Crystal & Functional & Result \\
\hline
gas-phase oxidative addition WCp2 + H2 → WH2Cp2 & ωB97X-D3(BJ) & Hirshfeld partial charge on the W atom of the first reactant 0.20 e; hydrogen-hydrogen internuclear separation in the reacting bond of the second reactant 0.76 angstrom; H–H Mayer BO (reacting bond of reactant 2) 1.00 \\
gas-phase addition pathway from WOCl$_4$ + N$_2$H$_4$ to W(NH$_2$NH)(OH)Cl$_4$ & ωB97X-D3(BJ) & Hirshfeld partial charge on the W atom of the first reactant 0.69 e; length of the hydrogen–nitrogen bond that reacts in the second reactant 1.02 angstrom; Mayer bond order of the reacting H-N bond in the second reactant 0.99 \\